First-principles data

Q: What does r2SCAN on HSE06 geometries give for a cadmium substitutional on tin in tetragonal rutile stannic oxide (charge 0, spin 1, approx. D2h)?
A: The net spin on all the Cd atoms is 0.25 electrons, the net spin on all the O atoms is 1.78 electrons and the net spin on all the Sn atoms is -0.02 electrons.

Q: What does DFT-HSE06 give for Cd on Ga's site next to Ge on Ga's site in wurtzite GaN (P63mc) (charge +1, spin 1/2, about C1 symmetry)?
A: The net spin on all the Cd atoms is 0.04 electrons, the net spin on all the Ga atoms is -0.03 electrons, the net spin on all the Ge atoms is 0.00 electrons and the net spin on all the N atoms is 0.99 electrons.